Calculated properties

Compound, Method, Remark, Electron barrier [eV], Hole barrier [eV]
ZrGe(110) (Pnma) deposited on InI(111) (Cmcm), r²SCAN+rVV10 with HSE06 band edges, this method failed a lab check: a barrier's change between two metals on one substrate, 0.685, 0.731